{"formula": "Sr/Mo co-substituted Pca2₁ ZrO2 (Sr on 6.25% of cation sites, Mo on 6.25% of cation sites)", "case": "stress-free, one quasi-random Zr28Sr2Mo2O64 cell, uniform polarization reversal with the polar and spacer layers swapping roles", "xc": "DFT (LDA)", "remark": "the same calculation in r2SCAN+rVV10 missed its lab check; real films switch at far lower fields", "intrinsic coercive field from the path's steepest slope (forward) [MV/cm]": 8.9, "intrinsic coercive field from the path's steepest slope (backward) [MV/cm]": 8.3}
{"formula": "wurtzite AlN with Ca on 16.7% of the cation sites and Ti on 16.7% of the cation sites", "case": "(0001) film at +1% biaxial strain, one quasi-random Al32Ca8Ti8N48 cell, uniform polarization reversal through the layered hexagonal structure", "xc": "DFT-r2SCAN", "remark": "the same calculation in r2SCAN+rVV10 missed its lab check; real films switch at far lower fields", "intrinsic coercive field from the path's steepest slope (forward) [MV/cm]": 27.6, "intrinsic coercive field from the path's steepest slope (backward) [MV/cm]": 25.8}
{"formula": "Pca2₁ ZrO2:N (3.12% anion-site substitution, 1.56% of O sites vacant for charge compensation)", "case": "(001) film at -2% biaxial strain, Zr32O61N2 cell, uniform polarization reversal with oxygen crossing the cation planes, through Pbcm", "xc": "DFT (LDA)", "remark": "the same calculation in r2SCAN+rVV10 missed its lab check; real films switch at far lower fields", "intrinsic coercive field from the path's steepest slope (forward) [MV/cm]": 18.5, "intrinsic coercive field from the path's steepest slope (backward) [MV/cm]": 18.2}
{"formula": "Ca and Zr co-doped wurtzite GaN (16.7% and 16.7% of cation sites, respectively)", "case": "(0001) film at 0% biaxial strain, one quasi-random Ga32Ca8Zr8N48 cell, uniform polarization reversal through the layered hexagonal structure", "xc": "DFT-PBEsol", "remark": "the same calculation in r2SCAN+rVV10 missed its lab check; real films switch at far lower fields", "intrinsic coercive field from the path's steepest slope (forward) [MV/cm]": 23.7, "intrinsic coercive field from the path's steepest slope (backward) [MV/cm]": 25.2}
{"formula": "polar orthorhombic (Pca21) ZrO2 with Sr on 6.25% of the cation sites and compensating vacancies on 3.12% of the O sites", "case": "(111) film at 0% biaxial strain, one quasi-random Zr30Sr2O62 cell, uniform polarization reversal with oxygen crossing the cation planes, through Pbcm", "xc": "DFT (LDA)", "remark": "the same calculation in r2SCAN+rVV10 missed its lab check; real films switch at far lower fields", "intrinsic coercive field from the path's steepest slope (forward) [MV/cm]": 17.1, "intrinsic coercive field from the path's steepest slope (backward) [MV/cm]": 15.8}
{"formula": "polar orthorhombic (Pca21) Hf0.5Zr0.5O2 with Ca on 3.12% of the cation sites and W on 3.12% of the cation sites", "case": "stress-free, one quasi-random Hf15Zr15CaWO64 cell, uniform polarization reversal with oxygen crossing the cation planes, through Pbcm", "xc": "DFT-r2SCAN", "remark": "the same calculation in r2SCAN+rVV10 missed its lab check; real films switch at far lower fields", "intrinsic coercive field from the path's steepest slope (forward) [MV/cm]": 17.5, "intrinsic coercive field from the path's steepest slope (backward) [MV/cm]": 18.2}
{"formula": "wurtzite Al0.75Sc0.25N with Mg on 2.08% of the cation sites and Hf on 2.08% of the cation sites", "case": "stress-free, one quasi-random Al34Sc12HfMgN48 cell, uniform polarization reversal through the layered hexagonal structure", "xc": "DFT-r2SCAN", "remark": "the same calculation in r2SCAN+rVV10 missed its lab check; real films switch at far lower fields", "intrinsic coercive field from the path's steepest slope (forward) [MV/cm]": 17.3, "intrinsic coercive field from the path's steepest slope (backward) [MV/cm]": 16.2}
{"formula": "ZrO2 in the polar orthorhombic Pca2_1 phase", "case": "(011) film at -3% biaxial strain, uniform polarization reversal with the polar and spacer layers swapping roles", "xc": "DFT-PBEsol", "remark": "the same calculation in r2SCAN+rVV10 missed its lab check; real films switch at far lower fields", "intrinsic coercive field from the path's steepest slope (forward) [MV/cm]": 8.1, "intrinsic coercive field from the path's steepest slope (backward) [MV/cm]": 8.1}